{"formula": "Li2SrI4", "sg": "C2/m, #12", "case": "lattice fixed to that of Li2CaI4", "xc": "HSE06", "lowest zone-center optical phonon frequency (negative if imaginary) [cm-1]": 27.95}
{"formula": "PtB", "sg": "Cmcm", "case": "on the lattice of NiB", "xc": "PET-OMat-S (machine-learned potential)", "lowest zone-center optical phonon frequency (negative if imaginary) [cm-1]": 166.0}